First-principles data

When the (001) RuRh4 surface (I4/m) (3.8 Å film) is calculated with mBEEF, the mean density of states in a window of roughly ±0.2 eV centred on EF is 1.986 states/eV per atom. When Sn6TeS8 (Cm) is calculated with LDA (remark: doubtful: it includes the strain energy of another functional's geometry), the mixing energy relative to Sn2Te3 and Sn2S3 in the R-3m structure is 2.035 meV per atom. When the (10-10) YScPt surface (P-62m) (18.3 Å film) is calculated with r²SCAN+SOC, the mean density of states in a window of roughly ±0.2 eV centred on EF is 0.973 states/eV per atom. We ran LDA on H_{i}× in Zr3Ni4Ge2Si2 (C2/m) (33-atom cell) and found that its mean density of states in a window of roughly ±0.4 eV centred on EF is 0.421 states/eV per atom.